Computed values

| Crystal | Symmetry | Method | Result |
|---|---|---|---|
| GaIn2Sb2As | P3m1 | DFT-PBEsol | VRH shear modulus G 23.85 GPa; polycrystalline Young's modulus (Hill) 61.52 GPa; C11 83.99 GPa; C12 33.07 GPa; C13 27.91 GPa; C33 93.45 GPa |
| CuY4La | P4/mmm | SevenNet-0 (machine-learned potential) | VRH shear modulus G 8.59 GPa; polycrystalline Young's modulus (Hill) 24.12 GPa; C11 60.07 GPa; C12 38.13 GPa; C13 33.78 GPa; C33 51.08 GPa |
| W2MoN6 | C222 | BEEF-vdW | VRH shear modulus G 20.83 GPa; polycrystalline Young's modulus (Hill) 58.42 GPa; highest zone-center phonon frequency of the computed cell 1141 cm⁻¹; E_mix (ref. WN2 and MoN2, both P6422) 3.019 meV/atom; isotropic Poisson ratio (VRH) 0.402; polycrystalline longitudinal sound velocity 5.160 km s⁻¹ |
| SrAg2GaGe | I4mm | MACE-MPA-0 (machine-learned potential) | VRH shear modulus G 23.31 GPa; polycrystalline Young's modulus (Hill) 61.20 GPa; C11 92.95 GPa; C12 25.22 GPa; C13 45.93 GPa; C33 70.92 GPa |
| Cu4Na2K2Te3Se | Cm | DFT-PBEsol | VRH shear modulus G 21.14 GPa; polycrystalline Young's modulus (Hill) 53.00 GPa; highest zone-center phonon frequency of the computed cell 218.0 cm⁻¹; E_mix (ref. KNaCu2Te2 and KNaCu2Se2, both P-3m1) 10.26 meV/atom; isotropic Poisson ratio (VRH) 0.254; polycrystalline longitudinal sound velocity 3.678 km s⁻¹ |
| SnCu2La2 | Cmmm | PET-OMat-S (machine-learned potential) | VRH shear modulus G 20.42 GPa; polycrystalline Young's modulus (Hill) 54.86 GPa; isotropic Poisson ratio (VRH) 0.343; polycrystalline longitudinal sound velocity 3.454 km s⁻¹; transverse acoustic velocity vT in polycrystalline form 1.687 km s⁻¹; ΘD (elastic) 194.9 K |
| Sr4AgLi3As4 | I-42m | SOGGA | VRH shear modulus G 31.71 GPa; polycrystalline Young's modulus (Hill) 77.93 GPa; highest zone-center phonon frequency of the computed cell 380.4 cm⁻¹; E_mix (ref. LiSrAs and AgSrAs, both P4/nmm) -7.044 meV/atom; isotropic Poisson ratio (VRH) 0.229; polycrystalline longitudinal sound velocity 4.374 km s⁻¹ |
| Ga2RbKF6 | P1 | PET-MAD-S 1.6 (machine-learned potential) | VRH shear modulus G 10.78 GPa; polycrystalline Young's modulus (Hill) 28.08 GPa; highest zone-center phonon frequency of the computed cell 584.2 cm⁻¹; E_mix (ref. RbGaF3 and KGaF3, both P-1) 1.991 meV/atom; isotropic Poisson ratio (VRH) 0.303; polycrystalline longitudinal sound velocity 3.322 km s⁻¹ |
| W2O2I5Br3 | P1 | rVV10 | VRH shear modulus G 16.10 GPa; polycrystalline Young's modulus (Hill) 40.93 GPa; highest zone-center phonon frequency of the computed cell 794.9 cm⁻¹; E_mix (ref. WOBr4 and WOI4, both I4) 2.896 meV/atom; isotropic Poisson ratio (VRH) 0.271 |
| Nb8AgPd3 | C2/m | MACE-MPA-0 (machine-learned potential) | VRH shear modulus G 56.83 GPa; polycrystalline Young's modulus (Hill) 152.9 GPa; highest zone-center phonon frequency of the computed cell 193.7 cm⁻¹; E_mix (ref. Nb2Pd and Nb2Ag, both Fmmm) 9.581 meV/atom; isotropic Poisson ratio (VRH) 0.345; polycrystalline longitudinal sound velocity 5.047 km s⁻¹ |
| Pb3S2BrCl | Cm | PET-OMAD-S (machine-learned potential) | VRH shear modulus G 8.57 GPa; polycrystalline Young's modulus (Hill) 22.69 GPa; highest zone-center phonon frequency of the computed cell 226.3 cm⁻¹; isotropic Poisson ratio (VRH) 0.325; polycrystalline longitudinal sound velocity 2.333 km s⁻¹; transverse acoustic velocity vT in polycrystalline form 1.189 km s⁻¹ |
| CuPd2Pt | P4/mmm | EAM (force field) | VRH shear modulus G 62.29 GPa; polycrystalline Young's modulus (Hill) 170.4 GPa; C11 264.8 GPa; C12 191.9 GPa; C13 189.8 GPa; C33 260.6 GPa |
| PdTa2 | P4/nmm | PET-OMAD-S (machine-learned potential) | VRH shear modulus G 56.80 GPa; polycrystalline Young's modulus (Hill) 155.3 GPa; C11 240.2 GPa; C12 198.8 GPa; C13 157.9 GPa; C33 251.9 GPa |
| HfMgO3 | R32 | PET-OMAD-S (machine-learned potential) | VRH shear modulus G 93.32 GPa; polycrystalline Young's modulus (Hill) 234.7 GPa; C11 281.0 GPa; C12 125.3 GPa; C13 68.73 GPa; C33 366.5 GPa |
| Bi2Cu2Ba | P4/nmm | hybrid DFT (HSE06) | VRH shear modulus G 21.52 GPa; polycrystalline Young's modulus (Hill) 56.71 GPa; C11 74.28 GPa; C12 46.20 GPa; C13 38.72 GPa; C33 72.03 GPa |
| Zn2Pd3PtSi4 | C2 | PET-OMat-S (machine-learned potential) | VRH shear modulus G 43.55 GPa; polycrystalline Young's modulus (Hill) 116.7 GPa; highest zone-center phonon frequency of the computed cell 399.7 cm⁻¹; E_mix (ref. ZnPt2Si2 and ZnPd2Si2, both C2/m) -5.083 meV/atom; isotropic Poisson ratio (VRH) 0.340; polycrystalline longitudinal sound velocity 4.836 km s⁻¹ |